[PBEsol on HSE06 geometries] monoclinic HfO2 (P21/c), Cu on Hf's site, charge -1, spin 1, about C1 symmetry, nucleus: O with 1 Cu at 1.95 Å and 2 Hf at 2.05 to 2.06 Å, 1.95 Å from the atom with the most spin (remark: the ground state is unsure): isotropic ¹⁷O hyperfine coupling a = -22.9 MHz, axial ¹⁷O hyperfine coupling b (A∥ = a + 2b) = -21.0 MHz, quadrupole coupling eQVzz/h of ¹⁷O = -4.95 MHz, net spin on the atom (in its Voronoi cell) = 0.263 electrons
[DD-PBE0 on HSE06 geometries] α-Al2O3 (R-3c), C on Al's site next to a vacancy of Al, charge 0, spin 1, about C1 symmetry, nucleus: O with 4 Al at 1.86 to 2.04 Å, 6.26 Å from the atom with the most spin (remark: the ground state is unsure): isotropic ¹⁷O hyperfine coupling a = -14.9 MHz, axial ¹⁷O hyperfine coupling b (A∥ = a + 2b) = -10.2 MHz, quadrupole coupling eQVzz/h of ¹⁷O = 3.07 MHz, net spin on the atom (in its Voronoi cell) = 0.114 electrons
[HSE06 hybrid DFT] α-quartz SiO2 (P3221), interstitial Si, charge +1, spin 1/2, about C1 symmetry, nucleus: O with 3 Si at 1.74 to 1.85 Å, 1.85 Å from the atom with the most spin (remark: the state is in doubt): isotropic ¹⁷O hyperfine coupling a = -35.0 MHz, axial ¹⁷O hyperfine coupling b (A∥ = a + 2b) = -4.47 MHz, quadrupole coupling eQVzz/h of ¹⁷O = 5.85 MHz, field-gradient asymmetry η = 0.03, net spin on the atom (in its Voronoi cell) = 0.034 electrons, net s spin on the atom (in its PAW sphere) = 0.004 electrons
[HSE06 hybrid DFT] InGaZnO4 (P2/m, no. 10), In vacancy, Ga and Zn ordered in rows, charge 0, spin 1/2, on the In site with 6 O at a mean 2.19 Å, about C1 symmetry, nucleus: O with 1 Ga at 1.87 Å and 2 Zn at 1.95 to 1.97 Å, 3.55 Å from the atom with the most spin (remark: the state is in doubt): isotropic ¹⁷O hyperfine coupling a = -3.43 MHz, axial ¹⁷O hyperfine coupling b (A∥ = a + 2b) = -2.33 MHz, quadrupole coupling eQVzz/h of ¹⁷O = 2.89 MHz, field-gradient asymmetry η = 0.83, net spin on the atom (in its Voronoi cell) = 0.012 electrons, net s spin on the atom (in its PAW sphere) = 0.001 electrons
[HSE06 hybrid DFT] wurtzite ZnO (P63mc), Mn on Zn's site, charge +2, spin 3/2, about Cs symmetry, nucleus: O with 1 Mn at 1.82 Å and 3 Zn at 2.04 to 2.12 Å, 1.82 Å from the atom with the most spin, mean of 2 alike: isotropic ¹⁷O hyperfine coupling a = -12.0 MHz, axial ¹⁷O hyperfine coupling b (A∥ = a + 2b) = -4.57 MHz, quadrupole coupling eQVzz/h of ¹⁷O = -2.11 MHz, field-gradient asymmetry η = 0.37, net spin on the atom (in its Voronoi cell) = 0.061 electrons, net s spin on the atom (in its PAW sphere) = 0.004 electrons
[PBEsol on HSE06 geometries] m-ZrO2, Ge on the Zr site, charge -1, spin 1/2, about C1 symmetry, nucleus: O with 3 Zr at 2.10 to 2.20 Å, 2.47 Å from the atom with the most spin (remark: this charge is never the stable one): isotropic ¹⁷O hyperfine coupling a = -26.5 MHz, axial ¹⁷O hyperfine coupling b (A∥ = a + 2b) = -7.13 MHz, quadrupole coupling eQVzz/h of ¹⁷O = -0.91 MHz, net spin on the atom (in its Voronoi cell) = 0.058 electrons
[DD-PBE0 on HSE06 geometries] bixbyite In2O3 (Ia-3), Mg on In's site next to a vacancy of O, charge +2, spin 1/2, on the In site with 6 O at a mean 2.19 Å, about C1 symmetry, nucleus: O with 1 Mg at 2.03 Å and 3 In at 2.19 to 2.36 Å, 2.44 Å from the atom with the most spin: isotropic ¹⁷O hyperfine coupling a = -42.4 MHz, axial ¹⁷O hyperfine coupling b (A∥ = a + 2b) = -48.8 MHz, quadrupole coupling eQVzz/h of ¹⁷O = -4.46 MHz, net spin on the atom (in its Voronoi cell) = 0.301 electrons